Calculated properties

* Ru(10-15): cyclo[CCCH(O)CHCH]* → cyclo[CCCCH(O)CH]* + H*: rev-vdW-DF2 (remark: not checked against measurements) ΔE_rxn (species adsorbed separately) 0.05 eV
* amorphous SiO2 film surface with an areal OH density of 4.1/nm², reaction O-H* + Ge2H6 → O-GeH2(GeH3)* + H2, 1.45 nm² supercell: r²SCAN+rVV10 (remark: not checked against measurements; one patch of a glass that a learned potential made; the slab has a lower form) energy change of reaction from isolated reactants to adsorbed products -0.39 eV, reaction energy between isolated reactants and isolated products -0.38 eV, byproduct desorption energy, E_des 0.01 eV
* the reaction cyclo[CH(O)CHCHCHCH]* → (Cp)* + O* on Ir(111): RPBE//rev-vdW-DF2 (remark: not checked against measurements) ΔE_rxn (species adsorbed separately) -0.38 eV
* P atom transfer from adsorbed PCH3 to the Al-terminated θ-CuAl2(001) surface, leaving CH3*: rev-vdW-DF2 (remark: not checked against measurements) ΔE_rxn (species adsorbed separately) -0.45 eV
* a-SiO2 with OH:Si = 1:6 (Si36O75H6 cell), reaction Si-OH + NH3 → Si-NH2 + H2O of one molecule with one Si-OH bond, 3-bond average, typical sites: r²SCAN+rVV10 (remark: this method missed its lab check on reaction energies; the glass is a bond-switching model) reaction energy (relative to the gas-phase molecule and pristine glass, by-product in the gas phase, negative if exothermic) 0.48 eV
* amorphous HfO2 with 6.7 OH per nm², reaction SiMe3(NHSiMe3) → SiMe3* + NHSiMe3* (SiMe3(NHSiMe3) = hexamethyldisilazane), 1.19 nm² cell: ωB97M-V//r²SCAN+rVV10 (remark: not checked against measurements; a product has no bond to the surface, and might desorb; one patch of a glass that a learned potential made) energy change of reaction from isolated reactants to adsorbed products -0.88 eV
* reaction cyclo[CH(SiCl)CHCHCHCH]* → cyclo[CH(Si)CHCHCHCH]* + Cl* on Si-terminated ZrSi2(021) (axes c < a < b): optB88-vdW//rev-vdW-DF2 (remark: not checked against measurements) ΔE_rxn (species adsorbed separately) -0.77 eV
* Mo(110) whose terrace holds 0.9 O atoms per nm², etch step *MoO + *O → MoO2(g) (the Mo is an adatom, and takes O from the terrace), 1.12 nm² surface cell: RPBE//r²SCAN+rVV10 (remark: not checked against measurements; its electronic state is in doubt; other bonds change too; the open-shell product is less sure) ΔE to the separated products 4.82 eV, reaction energy of the product desorption step 4.73 eV
* hydroxylated anatase TiO2(001) with 4.7 terminal OH/nm², reaction O-H* + MoO2Cl2 → O-MoO2Cl* + HCl (first ligand exchange), 1.28 nm² surface cell: RPBE//r²SCAN+rVV10 (remark: not checked against measurements) energy of the separated products relative to the separated reactants 0.24 eV, reaction energy from separated reactants to separated products, best site found 0.72 eV, E(adsorbed products) − E(separated reactants), before desorption 0.06 eV, E_des (product) 0.18 eV
* Si(100)-(2×1), with one F on each dimer atom, etch step (*Si)2(*SiF)GeF → the surface without it + GeF2(g) (GeF2 leaving, with its neighbour's F; Ge in place of the reacting Si atom), 1.18 nm² cell: rev-vdW-DF2//r²SCAN+rVV10 (remark: r2SCAN+rVV10 missed its lab check on desorption; for the first to leave a perfect terrace) ΔE to the separated products 4.06 eV, reaction energy of the product desorption step 0.72 eV
* dissociation of adsorbed SiClI2 into adsorbed SiI2 and an adsorbed Cl atom on Si-terminated IrSi(011) (axes b < a < c): RPBE//rev-vdW-DF2 (remark: not checked against measurements) ΔE_rxn (species adsorbed separately) -0.72 eV
* the reaction CH3CH(CH3)O* → CH3C(CH3)O* + H* on Cu(111): RPBE//rev-vdW-DF2 (remark: not checked against measurements) ΔE_rxn (species adsorbed separately) 0.22 eV
* Zn(C2H5)F* dissociation into ZnF* and C2H5* on W(110): optB88-vdW//rev-vdW-DF2 (remark: this method puts whole depositions too far uphill; an adsorbate has partly split) ΔE_rxn (species adsorbed separately) -0.45 eV
* HCN* dissociation to CH* and N* on C54-phase TiSi2(131) with mixed Si/Ti termination (indexed with a < b < c): rev-vdW-DF2 (remark: not checked against measurements; the surface itself rearranges) ΔE_rxn (species adsorbed separately) -1.11 eV
* reaction Hf(N(CH3)2)2(NH2)* → Hf(HN(CH3)2)(N(CH3)2)(NH)* on Hf/N-terminated HfN(100): rev-vdW-DF2 (remark: this method puts whole depositions too far uphill; the program warned about an electronic state) ΔE_rxn (species adsorbed separately) 0.47 eV
* W native oxide, modeled as a-WO3 with 4.1 OH/nm², reaction O-H* + MoO2Cl2 → O-MoO2Cl* + HCl, 1.46 nm² supercell: rev-vdW-DF2//r²SCAN+rVV10 (remark: not checked against measurements; one patch of a glass that a learned potential made) annealed-surface reaction energy, separated reactants to separated products -0.02 eV
* elementary step *Al(N(CH3)2)(CH3O) → *Al(N(CH3)2) + *CH3O on Al3Ta(110) (Al termination): RPBE//rev-vdW-DF2 (remark: this method puts whole depositions too far uphill) ΔE_rxn (species adsorbed separately) 0.56 eV
* the reaction NH* → H* + N* on Ni/Si-terminated NiSi(010) (axes b < a < c): rev-vdW-DF2 (remark: not checked against measurements) ΔE_rxn (species adsorbed separately) 0.16 eV
* cleavage of hydrogen from surface-bound CH3O, with HCHO and H both staying adsorbed, on Al3Ti(110) terminated by aluminum: optB88-vdW//rev-vdW-DF2 (remark: not checked against measurements) ΔE_rxn (species adsorbed separately) 0.82 eV
* reaction Ru(tmm)(CO)3* → Ru(CO)3* + tmm* on Ru/Si-terminated CsCl-type RuSi(110), tmm: trimethylenemethane: rev-vdW-DF2 (remark: this method puts whole depositions too far uphill) ΔE_rxn (species adsorbed separately) -2.02 eV
* conversion of surface-bound SiCl2OC(CH3)(CHC(CH3)(O)) to surface-bound SiClOC(CH3)(CHC(CH3)(O)) plus one Cl adatom on the silicon-terminated (011) face of MnP-type RhSi (b the shortest axis, c the longest): r²SCAN+rVV10//rev-vdW-DF2 (remark: not checked against measurements) ΔE_rxn (species adsorbed separately) -0.67 eV
* CNH2* → NH2* + C* on Si-terminated NbSi2(10-12): r²SCAN+rVV10//rev-vdW-DF2 (remark: not checked against measurements; the surface itself rearranges) ΔE_rxn (species adsorbed separately) -0.78 eV
* otherwise H-covered Si(110), reaction Br* + H* → HBr(g) (recombinative desorption) at two bonded surface atoms (Si-Br and Ge-H), 1.25 nm² cell: HSE06-D3(BJ)//r²SCAN+rVV10 with a CCSD(T) cluster correction (remark: not checked against measurements) reaction energy including product desorption 2.78 eV, reaction energy, final state = products on the surface before desorption 2.46 eV, E_des (product) 0.32 eV
* elementary step CH3C* + * → CH3* + C* on Rh(111): RPBE//rev-vdW-DF2 (remark: not checked against measurements) ΔE_rxn (species adsorbed separately) 1.18 eV